formula; symmetry; theory; result
hexagonal BaSrAu4; P6/mmm, no. 191; hybrid DFT (HSE06); theoretical bandgap 0.00 eV
cubic Cs2HgSiF6; Fm-3m, no. 225; DFT (r2SCAN); non-SOC r2SCAN band gap 5.21 eV